DFT results

Within HSE06 + one-dimensional multiphonon theory, a pair made of P substituting for Si and the Si vacancy in α-quartz silicon dioxide (total magnetization (μB): 1 for q = -2, 0 for q = -3, metastable minimum for q = -3) (remark: one charge is never the lowest (negative U); an unsure charge correction; one vibration describes it poorly; the repulsion is overstated; such values missed their lab check badly, and real capture can be far faster) is found to have a direct multiphonon capture cross-section at 300 K (electron capture at charge -2) of 1e-22 cm², a direct multiphonon capture cross-section at 450 K (electron capture at charge -2) of 1.3e-21 cm², a direct multiphonon capture coefficient at 300 K (electron capture at charge -2) of 1.7e-15 cm³/s and an activation energy of the capture cross-section near 300 K (electron capture at charge -2) of 0.18 eV. Within HISS + one-dimensional multiphonon theory with HSE06 coupling, Au on Si's site next to Se on Si's site in diamond cubic Si (space group Fd-3m) (net spin 2 μB at charge +1 and 1 μB at charge 0) (remark: the spin is unsure; from an extrapolated curve; such values missed their lab check badly, and real capture can be far faster) is found to have a direct multiphonon capture cross-section at 300 K (hole capture at charge 0) of 5.8e-19 cm². Within HISS + one-dimensional multiphonon theory with HSE06 coupling, interstitial Mo in zinc-blende GaAs (space group F-43m) (net spin 1 μB at charge +1 and 0 μB at charge 0) (remark: other routes probably dominate; such values missed their lab check badly, and real capture can be far faster) is found to have a direct multiphonon capture cross-section at 300 K (electron capture at charge +1) of 4.3e-20 cm². A vacancy of Ge in alpha-quartz GeO2 (space group P3121) (net spin 1 μB at charge -3 and 0 μB at charge -4) was studied in HISS + one-dimensional multiphonon theory with HSE06 coupling (remark: one charge is never the lowest (negative U); an unsure charge correction; one vibration describes it poorly; from an extrapolated curve; other routes probably dominate; such values missed their lab check badly, and real capture can be far faster), where its direct multiphonon capture cross-section at 300 K (hole capture at charge -4) equals 8e-23 cm². Within HISS + one-dimensional multiphonon theory with HSE06 coupling, a pair made of Si substituting for Hf and the O vacancy in monoclinic hafnium dioxide (3-coordinate O site, mean O–Hf bond length 2.08 Å, spin-only moments 1 μB (charge +1) and 0 μB (charge 0), charge 0 in a higher-lying local minimum) (remark: one charge is never the lowest (negative U); near or past the s-wave limit, so it only shows fast capture; such values missed their lab check badly, and real capture can be far faster) is found to have a direct multiphonon capture cross-section at 300 K (electron capture at charge +1) of 6.3e-13 cm². Cu substituting for Ti in anatase titania (total magnetic moment 2 μB for q = -1 and 1 μB for q = -2) was studied in HSE06 + one-dimensional multiphonon theory (remark: the carrier changes its orbital on the way; from an extrapolated curve; other routes probably dominate; such values missed their lab check badly, and real capture can be far faster), where its direct multiphonon capture cross-section at 300 K (electron capture at charge -1) equals 1.2e-19 cm², its direct multiphonon capture cross-section at 150 K (electron capture at charge -1) equals 5.3e-20 cm², its direct multiphonon capture cross-section at 450 K (electron capture at charge -1) equals 2.5e-19 cm², its direct multiphonon capture coefficient at 300 K (electron capture at charge -1) equals 1.5e-12 cm³/s and its activation energy of the capture cross-section near 300 K (electron capture at charge -1) equals 0.04 eV. Co on Si's site in 3C-SiC (space group F-43m) (net spin 4 μB at charge -1 and 3 μB at charge -2) was studied in r2SCAN + one-dimensional multiphonon theory with HSE06 coupling (remark: the spin is unsure; other routes probably dominate; such values missed their lab check badly, and real capture can be far faster), where its direct multiphonon capture cross-section at 300 K (electron capture at charge -1) equals 8.3e-24 cm². Within HSE06 + one-dimensional multiphonon theory, a pair made of Si substituting for Ga and Zn on the Ga site in indium gallium zinc oxide (space group P2/m, No. 10) (ordered-cation model, N↑ − N↓ equivalent to 1 μB at q = +1 and 0 μB at q = 0) (remark: from an extrapolated curve; such values missed their lab check badly, and real capture can be far faster) is found to have a direct multiphonon capture cross-section at 300 K (hole capture at charge 0) of 1.8e-15 cm², a direct multiphonon capture cross-section at 150 K (hole capture at charge 0) of 1.6e-15 cm², a direct multiphonon capture cross-section at 450 K (hole capture at charge 0) of 2e-15 cm², a direct multiphonon capture coefficient at 300 K (hole capture at charge 0) of 1.5e-08 cm³/s and an activation energy of the capture cross-section near 300 K (hole capture at charge 0) of 0.01 eV.